Relaxed structures from a DFT study of Cd on Ga's site at the threading screw (c-type) dislocation in GaN (P63mc)

They can include metastable forms and reference structures, such as a clean host or a free molecule. Learned potentials proposed many of the starting structures, and made any amorphous part.

The defect in the dipole's cell (CdGa335N336, charge -1), relaxed in r2SCAN:
672
Lattice="17.5781 -19.2567 2.5678 20.6375 19.2567 -2.5087 0 0 10.3674" pbc="T T T"
N 15.381 13.3 -1.388
N 16.968 10.536 -1.336
N 23.311 10.563 -1.302
N 24.894 13.327 -1.291
N 20.139 10.553 -1.24
N 18.546 13.313 -1.186
N 21.721 13.323 -1.159
N 23.291 16.09 -0.99
Ga 13.75 8.7 -0.914
Ga 26.521 8.728 -0.887
N 20.114 16.081 -0.945
Ga 15.347 11.453 -0.797
Ga 15.344 5.952 -0.655
Ga 24.921 5.989 -0.675
Ga 16.941 8.704 -0.68
Ga 23.329 8.728 -0.665
Ga 24.924 11.475 -0.731
Ga 20.135 8.719 -0.595
Ga 18.536 11.46 -0.615
Ga 21.731 11.47 -0.595
Ga 16.933 14.208 -0.569
Ga 18.54 5.966 -0.505
Ga 21.731 5.981 -0.508
Ga 20.127 14.211 -0.458
Ga 23.321 14.22 -0.508
N 4.252 3.231 -0.252
Ga 16.952 3.216 -0.323
Ga 20.142 3.229 -0.273
Ga 23.323 3.248 -0.339
Ga 18.515 16.953 -0.238
Ga 21.703 16.962 -0.224
Ga 12.195 0.466 0.023
Ga 15.384 0.47 -0.005
Ga 18.567 0.474 0.008
Ga 21.736 0.487 0.019
Ga 24.879 0.522 -0.001
N 32.805 3.204 0.001
N 7.497 3.227 0.058
N 9.262 0.388 0.235
Ga 2.632 2.286 0.23
Ga 23.386 -2.257 0.389
Ga 5.83 2.283 0.352
Ga 34.455 2.254 0.383
N 28.253 -3.167 0.491
Ga 13.822 -2.279 0.483
N 9.055 5.95 0.501
N 31.225 5.96 0.472
Ga 26.565 -2.235 0.624
Ga 31.252 2.235 0.646
N 29.579 3.204 0.642
N 10.624 8.705 0.695
N 29.652 8.728 0.733
Ga 24.982 -5.015 0.784
N 8.946 -3.147 0.775
N 10.739 3.215 0.809
Ga 32.868 5.012 0.847
N 7.427 -5.927 0.918
Ga 12.243 -5.024 0.904
Ga 10.633 -2.244 0.938
Ga 9.051 2.384 0.873
Ga 7.394 5.031 0.87
N 28.064 5.963 0.929
N 12.223 5.946 0.973
N 13.795 8.698 1.041
Ga 10.646 -7.772 1.138
Ga 26.573 -7.781 1.08
Ga 8.986 7.78 1.148
N 26.484 8.73 1.068
Ga 28.152 -4.998 1.19
N 31.379 -3.168 1.15
N 15.394 11.441 1.156
N 24.897 11.495 1.224
N 5.812 -3.168 1.315
N 26.495 3.177 1.342
Ga 29.712 5.016 1.31
N 15.372 5.923 1.301
N 24.902 5.957 1.28
N 16.965 8.689 1.274
N 23.313 8.722 1.289
N 18.554 11.464 1.338
Ga 29.742 -7.789 1.448
Ga 9.063 -4.986 1.361
N 13.8 3.141 1.44
Ga 10.582 5.025 1.391
N 18.552 5.936 1.449
N 21.729 5.951 1.446
N 20.138 8.708 1.359
N 21.725 11.479 1.358
N 16.977 14.223 1.384
N 23.308 14.249 1.446
Ga 7.475 -7.772 1.497
N 34.517 -3.172 1.521
Ga 29.734 -2.204 1.54
Ga 12.163 7.788 1.538
Ga 28.115 7.801 1.543
N 20.138 14.234 1.496
N 16.972 3.17 1.634
N 23.332 3.188 1.618
Ga 13.757 10.537 1.649
Ga 31.327 -5.036 1.687
N 7.163 -0.378 1.661
N 28.248 0.36 1.724
N 20.153 3.184 1.683
Ga 26.522 10.565 1.715
N 18.546 16.988 1.715
N 21.712 16.996 1.73
Ga 5.876 -5.033 1.784
N 4.164 -0.396 1.805
Ga 28.127 2.296 1.842
Ga 26.53 5.057 1.816
Ga 15.347 7.784 1.842
Ga 24.93 7.811 1.849
Ga 15.37 13.255 1.843
Ga 7.398 -2.258 1.887
N 1.022 -0.415 1.853
N 32.871 -0.381 1.872
N 36.064 -0.417 1.923
Ga 13.751 5.03 1.87
Ga 16.951 10.527 1.895
Ga 23.333 10.56 1.928
Ga 24.929 13.317 1.937
N 12.247 0.295 1.978
N 15.412 0.4 1.951
N 18.588 0.424 1.964
N 21.775 0.432 1.977
N 24.979 0.421 1.962
Ga 18.544 7.792 2
Ga 21.738 7.807 2.004
Ga 20.14 10.547 1.99
Ga 18.542 13.286 2.043
N 29.535 -0.284 2.054
Ga 12.229 2.223 2.056
Ga 16.949 5.044 2.1
Ga 23.337 5.063 2.087
Ga 21.733 13.301 2.07
N 18.609 -16.03 2.247
Ga 4.249 -2.283 2.187
Ga 32.9 -2.297 2.155
N 2.621 2.344 2.186
Ga 20.144 5.054 2.166
Ga 23.322 16.055 2.237
N 15.392 -16.041 2.304
N 17.015 -2.331 2.28
N 20.21 -2.319 2.265
N 23.42 -2.312 2.348
Ga 8.805 0.341 2.307
Ga 15.38 2.291 2.32
Ga 24.94 2.319 2.287
N 34.437 2.331 2.342
N 5.81 2.371 2.3
Ga 20.127 16.04 2.282
N 13.83 -2.354 2.435
Ga 18.563 2.303 2.4
Ga 21.75 2.313 2.4
N 16.995 -13.305 2.494
N 20.216 -13.298 2.501
N 18.613 -5.066 2.477
N 21.822 -5.052 2.53
N 13.783 -13.3 2.649
N 18.607 -10.576 2.635
N 20.236 -7.795 2.649
N 15.409 -5.072 2.578
N 26.652 -2.334 2.603
Ga 2.601 0.458 2.588
Ga 5.719 0.468 2.583
N 31.227 2.416 2.636
N 23.43 -13.293 2.687
N 15.393 -10.56 2.667
N 21.823 -10.55 2.667
N 16.987 -7.804 2.662
N 23.43 -7.795 2.746
N 25.017 -5.044 2.741
Ga 17.004 -0.451 2.702
Ga 20.182 -0.443 2.706
Ga 23.372 -0.426 2.736
Ga 34.477 0.434 2.69
Ga 37.654 0.448 2.667
Ga 31.361 0.538 2.691
Ga 17.015 -16.977 2.8
N 13.796 -7.815 2.784
Ga 13.843 -0.456 2.755
Ga 26.578 -0.423 2.759
N 8.968 2.267 2.828
N 7.429 5.055 2.824
N 32.84 5.069 2.803
N 25.022 -10.551 2.913
N 12.193 -10.543 2.904
N 12.227 -5.09 2.858
N 10.676 -2.421 2.898
N 26.612 -7.795 3.036
Ga 18.616 -3.203 2.978
Ga 21.807 -3.185 3.016
Ga 4.206 3.205 2.973
Ga 15.414 -14.235 3.12
Ga 18.607 -14.222 3.055
Ga 21.796 -14.224 3.142
N 10.6 -7.773 3.095
N 28.207 -5.059 3.149
Ga 15.44 -3.208 3.066
Ga 10.715 -0.536 3.108
N 9.04 7.765 3.106
Ga 17.006 -11.482 3.231
Ga 20.211 -11.474 3.234
Ga 18.614 -8.714 3.244
Ga 17.023 -5.952 3.203
Ga 20.213 -5.941 3.182
Ga 25.005 -3.164 3.193
Ga 32.871 3.191 3.223
Ga 15.415 -8.727 3.334
Ga 21.813 -8.71 3.316
Ga 23.393 -5.941 3.31
N 9.007 -4.993 3.322
Ga 7.38 3.176 3.27
N 29.628 5.029 3.271
Ga 13.826 -11.474 3.381
Ga 23.384 -11.466 3.397
N 29.791 -7.798 3.404
Ga 13.852 -5.977 3.38
Ga 12.301 -3.241 3.363
N 10.632 4.971 3.352
Ga 24.98 -8.709 3.534
N 7.428 -7.756 3.454
N 29.934 -2.483 3.483
N 12.209 7.753 3.496
N 28.064 7.794 3.5
Ga 12.235 -8.707 3.564
Ga 26.56 -5.949 3.607
N 31.419 -5.089 3.635
N 13.795 10.529 3.604
Ga 10.649 -11.471 3.677
Ga 10.655 -5.936 3.723
N 5.843 -4.983 3.742
Ga 28.194 -3.232 3.714
Ga 8.981 5.925 3.725
Ga 31.288 5.941 3.697
N 26.484 10.563 3.671
N 7.428 -2.177 3.846
N 27.953 2.253 3.796
N 13.798 4.989 3.828
N 26.459 5.045 3.771
N 15.379 7.766 3.797
N 24.894 7.804 3.803
N 16.968 10.536 3.848
N 15.381 13.3 3.795
Ga 9.061 -8.697 3.898
Ga 28.153 -8.713 3.87
Ga 29.627 3.209 3.879
Ga 10.575 8.699 3.923
N 20.139 10.553 3.943
N 23.311 10.563 3.882
N 24.894 13.327 3.892
Ga 29.749 -5.968 4.036
Ga 9.08 -3.168 3.98
N 12.244 2.181 4
Ga 10.566 3.139 4.001
N 23.304 5.044 4.039
N 18.554 7.782 3.953
N 21.724 7.798 3.956
Ga 29.701 8.717 3.96
N 18.546 13.313 3.997
N 21.721 13.323 4.025
Ga 7.478 -5.932 4.145
N 32.986 -2.272 4.103
N 4.254 -2.238 4.143
Ga 29.726 -0.705 4.13
N 16.968 5.016 4.054
N 20.139 5.032 4.119
N 24.872 2.289 4.238
Ga 12.155 5.933 4.2
Ga 28.106 5.972 4.158
N 20.114 16.081 4.238
N 23.291 16.09 4.194
N 15.383 2.252 4.274
Ga 13.751 8.7 4.269
Ga 26.521 8.728 4.296
Ga 31.39 -3.309 4.402
N 18.559 2.271 4.354
N 21.727 2.282 4.353
Ga 15.347 11.453 4.387
Ga 5.896 -3.179 4.54
N 2.644 0.492 4.54
N 5.852 0.524 4.515
Ga 15.344 5.952 4.528
Ga 24.921 5.989 4.508
Ga 16.941 8.704 4.504
Ga 23.329 8.728 4.519
Ga 24.925 11.475 4.452
N 31.307 0.405 4.646
N 34.489 0.469 4.643
N 37.67 0.481 4.621
Ga 26.505 3.258 4.569
Ga 20.135 8.719 4.589
Ga 18.536 11.46 4.568
Ga 21.731 11.47 4.589
Ga 16.933 14.208 4.614
Ga 34.522 -3.232 4.748
N 13.774 -0.501 4.71
N 16.976 -0.483 4.657
N 20.159 -0.474 4.66
N 23.317 -0.468 4.688
N 26.401 -0.474 4.719
Ga 13.743 3.203 4.662
Ga 18.54 5.966 4.678
Ga 21.732 5.981 4.675
Ga 20.127 14.212 4.726
Ga 23.321 14.22 4.675
N 17.003 -16.925 4.757
Ga 23.323 3.248 4.844
N 18.601 -3.217 4.933
Ga 7.509 -0.409 4.901
Ga 28.009 0.511 4.928
N 4.259 3.218 4.93
Ga 16.952 3.216 4.86
Ga 20.142 3.229 4.91
Ga 18.515 16.954 4.946
N 18.604 -14.182 5.01
N 15.388 -3.223 5.021
N 21.813 -3.209 4.972
Ga 4.258 -0.453 5.038
Ga 21.703 16.963 4.96
N 15.395 -14.196 5.074
N 21.81 -14.179 5.094
N 17.002 -5.945 5.146
N 20.219 -5.939 5.125
Ga 1.056 -0.465 5.082
Ga 32.888 -0.511 5.084
Ga 36.083 -0.48 5.148
N 10.465 -0.406 5.088
N 16.984 -11.462 5.172
N 20.232 -11.455 5.175
N 18.612 -8.706 5.214
N 25.024 -3.211 5.154
Ga 12.196 0.465 5.205
Ga 15.383 0.47 5.178
Ga 18.567 0.473 5.191
Ga 21.737 0.487 5.203
Ga 24.88 0.522 5.182
N 7.5 3.224 5.242
N 32.803 3.201 5.185
N 13.793 -11.453 5.336
N 15.378 -8.722 5.274
N 21.845 -8.717 5.256
N 13.793 -5.965 5.337
N 23.427 -5.961 5.268
N 12.165 -3.205 5.327
N 23.422 -11.455 5.352
N 9.264 0.386 5.419
Ga 2.634 2.283 5.412
Ga 15.412 -16.069 5.529
Ga 18.601 -16.053 5.476
N 12.187 -8.707 5.519
N 25.031 -8.718 5.49
Ga 17.007 -2.283 5.508
Ga 20.196 -2.276 5.491
Ga 5.835 2.275 5.536
N 10.599 -11.469 5.634
N 26.628 -5.955 5.567
Ga 23.387 -2.257 5.571
Ga 34.45 2.247 5.567
Ga 17.005 -13.311 5.731
Ga 20.201 -13.302 5.739
N 10.586 -5.937 5.683
Ga 18.612 -5.036 5.717
N 28.253 -3.168 5.674
Ga 13.822 -2.28 5.666
N 9.058 5.948 5.684
N 31.222 5.958 5.655
Ga 18.607 -10.574 5.812
N 28.207 -8.728 5.826
Ga 16.995 -7.785 5.838
Ga 20.231 -7.778 5.823
Ga 15.424 -5.034 5.819
Ga 21.802 -5.022 5.769
Ga 26.565 -2.236 5.808
Ga 31.25 2.233 5.829
N 29.578 3.204 5.826
Ga 13.828 -13.308 5.875
Ga 23.38 -13.305 5.913
Ga 15.421 -10.553 5.91
Ga 21.796 -10.544 5.91
N 9.013 -8.703 5.854
N 10.627 8.705 5.88
N 29.649 8.728 5.917
Ga 13.829 -7.798 6.026
Ga 23.396 -7.789 5.986
N 29.795 -5.953 5.993
Ga 24.982 -5.016 5.97
N 8.946 -3.148 5.959
N 10.741 3.216 5.992
Ga 32.864 5.01 6.031
Ga 24.982 -10.554 6.14
Ga 12.235 -10.549 6.131
N 7.427 -5.927 6.102
Ga 12.243 -5.026 6.089
Ga 10.633 -2.246 6.122
Ga 9.054 2.383 6.056
Ga 7.398 5.03 6.054
N 28.062 5.963 6.113
N 12.224 5.946 6.157
N 13.796 8.699 6.225
Ga 10.647 -7.773 6.321
Ga 26.573 -7.783 6.264
N 31.378 -3.167 6.334
Ga 8.989 7.778 6.332
N 26.483 8.731 6.251
N 15.396 11.442 6.34
Ga 28.152 -4.999 6.374
N 24.896 11.495 6.407
Ga 9.063 -4.987 6.545
N 5.813 -3.167 6.499
N 26.495 3.179 6.525
Ga 29.71 5.015 6.494
N 15.373 5.924 6.485
N 24.902 5.958 6.463
N 16.966 8.689 6.457
N 20.138 8.709 6.542
N 23.312 8.722 6.472
N 18.554 11.465 6.521
N 21.724 11.48 6.542
Ga 29.742 -7.79 6.631
N 13.8 3.143 6.624
Ga 10.584 5.026 6.575
N 18.552 5.937 6.633
N 21.729 5.952 6.63
N 16.978 14.225 6.568
N 23.307 14.25 6.63
Ga 7.476 -7.772 6.68
N 34.517 -3.172 6.705
Ga 29.734 -2.203 6.723
Ga 12.165 7.788 6.722
Ga 28.113 7.801 6.727
N 20.138 14.235 6.679
N 7.163 -0.376 6.846
N 16.972 3.172 6.817
N 23.332 3.19 6.801
Ga 13.76 10.537 6.833
Ga 31.327 -5.036 6.87
N 28.248 0.362 6.908
N 20.153 3.186 6.866
Ga 26.519 10.565 6.899
N 18.547 16.99 6.899
N 21.712 16.998 6.914
Ga 5.876 -5.033 6.968
N 1.022 -0.414 7.037
N 4.164 -0.395 6.989
Ga 28.126 2.297 7.025
Ga 26.529 5.058 7
Ga 15.347 7.784 7.026
Ga 24.93 7.812 7.033
Ga 15.371 13.256 7.027
Ga 7.397 -2.256 7.072
N 32.871 -0.379 7.056
N 36.063 -0.416 7.107
N 15.411 0.404 7.134
N 18.588 0.429 7.147
N 24.982 0.426 7.145
Ga 13.752 5.031 7.054
Ga 16.952 10.527 7.079
Ga 23.332 10.56 7.112
Ga 24.928 13.317 7.12
N 29.535 -0.282 7.237
N 12.244 0.302 7.16
N 21.776 0.435 7.16
Ga 12.227 2.228 7.238
Ga 18.544 7.793 7.184
Ga 21.737 7.807 7.187
Ga 20.14 10.548 7.174
Ga 18.543 13.287 7.227
Ga 32.9 -2.296 7.339
Ga 16.949 5.045 7.284
Ga 20.144 5.055 7.35
Ga 23.337 5.064 7.27
Ga 21.733 13.302 7.254
N 18.61 -16.039 7.43
Ga 4.249 -2.282 7.371
N 20.211 -2.312 7.447
N 2.621 2.346 7.369
Ga 23.321 16.056 7.421
N 15.385 -16.054 7.486
N 17.014 -2.323 7.463
N 23.428 -2.299 7.529
Ga 8.803 0.343 7.494
Ga 15.38 2.294 7.503
Ga 24.941 2.323 7.47
N 34.438 2.333 7.527
N 5.809 2.373 7.486
Ga 20.127 16.04 7.466
N 13.822 -2.339 7.617
Ga 18.563 2.306 7.584
Ga 21.751 2.315 7.584
N 16.975 -13.341 7.681
N 20.237 -13.333 7.689
N 18.606 -10.771 7.705
N 16.811 -7.706 7.731
N 20.414 -7.694 7.715
N 18.614 -5.062 7.67
N 21.845 -5.013 7.718
N 13.778 -13.304 7.833
N 15.387 -5.033 7.767
N 26.655 -2.33 7.786
Ga 2.6 0.46 7.772
Ga 5.717 0.47 7.768
N 31.227 2.417 7.82
N 23.435 -13.297 7.871
N 15.393 -10.561 7.864
N 21.823 -10.549 7.865
N 23.471 -7.794 7.939
N 25.027 -5.039 7.925
Ga 13.839 -0.445 7.938
Ga 17.005 -0.446 7.885
Ga 20.182 -0.438 7.889
Ga 23.376 -0.417 7.919
Ga 26.579 -0.42 7.943
Ga 34.478 0.436 7.875
Ga 37.653 0.45 7.85
Ga 31.361 0.54 7.876
Ga 17.013 -16.98 7.982
N 13.757 -7.814 7.977
N 12.218 -5.084 8.041
N 8.967 2.269 8.012
N 7.428 5.058 8.008
N 32.841 5.071 7.987
N 25.028 -10.553 8.097
N 12.187 -10.545 8.088
N 10.673 -2.417 8.082
Ga 18.607 -14.226 8.232
N 26.628 -7.794 8.22
Ga 18.616 -3.199 8.16
Ga 21.815 -3.163 8.202
Ga 4.205 3.209 8.158
Ga 15.402 -14.251 8.305
Ga 21.807 -14.241 8.327
N 10.586 -7.771 8.278
N 28.211 -5.057 8.333
Ga 15.432 -3.186 8.252
Ga 10.715 -0.532 8.291
N 9.038 7.766 8.29
Ga 17.011 -11.505 8.406
Ga 20.205 -11.497 8.408
Cd 18.619 -8.71 8.432
Ga 16.999 -5.944 8.376
Ga 20.238 -5.93 8.355
Ga 25.008 -3.159 8.376
Ga 32.871 3.194 8.407
Ga 15.4 -8.708 8.511
Ga 21.829 -8.69 8.493
Ga 23.4 -5.936 8.487
N 9.003 -4.99 8.506
Ga 12.298 -3.237 8.546
Ga 7.379 3.179 8.454
N 10.631 4.972 8.537
N 29.628 5.03 8.455
Ga 13.824 -11.475 8.563
Ga 23.387 -11.467 8.579
N 7.423 -7.755 8.638
N 29.796 -7.796 8.588
Ga 13.846 -5.972 8.557
Ga 12.216 -8.709 8.75
Ga 24.999 -8.71 8.72
N 29.937 -2.48 8.667
N 12.209 7.754 8.68
N 28.064 7.794 8.684
Ga 26.564 -5.948 8.791
N 31.421 -5.087 8.819
N 13.795 10.529 8.788
Ga 10.646 -11.473 8.861
Ga 10.65 -5.934 8.907
N 5.841 -4.982 8.926
Ga 28.196 -3.23 8.898
Ga 8.98 5.926 8.909
Ga 31.288 5.942 8.881
N 26.484 10.563 8.855
N 7.426 -2.174 9.031
N 27.953 2.254 8.98
N 13.798 4.99 9.011
N 26.459 5.045 8.954
N 15.379 7.766 8.981
N 24.894 7.804 8.987
Ga 9.054 -8.697 9.083
Ga 28.16 -8.713 9.054
Ga 29.627 3.21 9.063
N 18.554 7.782 9.136
N 21.724 7.798 9.14
Ga 10.574 8.7 9.107
Ga 29.702 8.718 9.144
Ga 29.752 -5.968 9.22
Ga 9.078 -3.166 9.163
N 12.243 2.182 9.184
Ga 10.565 3.14 9.185
N 16.968 5.017 9.238
N 23.304 5.044 9.223
Ga 7.476 -5.931 9.329
N 32.987 -2.27 9.287
N 4.253 -2.236 9.327
Ga 29.728 -0.703 9.315
N 20.139 5.032 9.303
Ga 28.106 5.972 9.342
N 24.872 2.29 9.421
Ga 12.154 5.933 9.384
N 15.383 2.253 9.457
N 18.559 2.272 9.538
N 21.727 2.283 9.537
Ga 31.392 -3.307 9.585
Ga 5.895 -3.178 9.723
N 2.643 0.496 9.724
N 5.848 0.53 9.7
N 16.977 -0.482 9.84
N 20.159 -0.473 9.844
N 31.308 0.407 9.831
N 34.491 0.474 9.828
N 37.67 0.485 9.805
Ga 13.743 3.203 9.847
Ga 26.505 3.258 9.753
N 17.003 -16.924 9.941
Ga 34.523 -3.231 9.932
N 13.774 -0.499 9.895
N 23.316 -0.467 9.872
N 26.401 -0.472 9.902
N 18.601 -3.218 10.116
Ga 7.506 -0.406 10.085
Ga 28.009 0.512 10.111
N 18.604 -14.181 10.19
N 15.389 -3.218 10.209
N 21.812 -3.206 10.16
Ga 4.257 -0.451 10.223
N 15.395 -14.192 10.262
N 21.81 -14.175 10.282
N 16.998 -5.96 10.339
N 20.222 -5.955 10.319
N 25.024 -3.209 10.338
Ga 1.056 -0.463 10.266
Ga 32.891 -0.508 10.268
Ga 36.084 -0.478 10.333
N 10.464 -0.403 10.272
N 17.003 -11.451 10.369
N 20.21 -11.444 10.371
N 23.429 -5.955 10.447
N 23.419 -11.451 10.533
N 13.796 -11.449 10.518
N 15.394 -8.702 10.474
N 21.827 -8.698 10.456
N 13.789 -5.959 10.517
N 12.164 -3.202 10.511
N 18.609 -8.698 10.616
Ga 15.413 -16.066 10.714
Ga 18.601 -16.051 10.658
N 12.185 -8.706 10.706
N 25.031 -8.717 10.677
Ga 17.008 -2.283 10.692
Ga 20.194 -2.277 10.675
N 10.601 -11.468 10.818
N 26.628 -5.953 10.751
Ga 17.009 -13.305 10.906
Ga 20.196 -13.297 10.914
N 10.586 -5.935 10.867
Ga 18.611 -5.041 10.888
Ga 21.801 -5.024 10.942
Ga 18.606 -10.548 11.042
N 9.012 -8.702 11.039
N 28.207 -8.726 11.011
Ga 15.423 -5.035 10.991
Ga 13.829 -13.304 11.059
Ga 23.379 -13.3 11.096
Ga 15.425 -10.546 11.08
Ga 21.791 -10.539 11.08
Ga 17.009 -7.787 11.07
Ga 20.211 -7.782 11.056
Ga 13.827 -7.792 11.198
Ga 23.397 -7.783 11.159
N 29.795 -5.953 11.177
Ga 24.98 -10.553 11.323
Ga 12.237 -10.548 11.315
